Simulation summary

crystal, space group, theory, electron effective mass [electron masses]
Li2BeGeSe4, I-4, TM, 0.66
BeZn3SeTe3, Amm2, DFT-PBEsol, 0.12